First-principles data

With r2SCAN, we obtain for In substituting for Ga in YRhGa [Pnma] (1 in 8) a substitution energy of 0.5 eV. Calculations on ordered Sn₀.₅Ge₀.₅Se [P2₁/c] with rev-vdW-DF2 yield an atomic volume of 25 Å³/atom. Calculations on NiAl₄ intermetallic [I4/mmm] with r2SCAN yield an a of 2.763 Å and a unit cell dimension c of 18.78 Å. With MACE-MPA-0+D3(BJ) (machine-learned potential), we obtain for GaAl2Te3 [C2/m] (remark: without LO-TO splitting) a highest Γ-point phonon frequency of 382 cm^-1. With r2SCAN+D3(BJ), we obtain for the (0 1 0) surface plane of cesium palladium gold oxide (Cs₂PdAuO₄) [Amm2] (10.4 Å film) a vacuum work function of 3.6 eV. With HSE06, we obtain for a neutral Mn vacancy in MnPd₇ intermetallic [Fm-3m] (32-atom cell) (remark: not the ground state; doubtful) a total spin moment per cell of 24.97 μB. With HSE06, we obtain for the (0 0 1) surface plane of CsO₄Br [I4₁/amd] (18.5 Å film) a calculated minimum direct energy gap of 5.867 eV. Calculations on yttrium platinum aluminum germanide (Y₃PtAl₃Ge₂) [P-62m] with MACE-MPA-0 (machine-learned potential) yield a lowest optical-branch frequency at the BZ center (negative for an imaginary mode) of 79.39 cm^-1.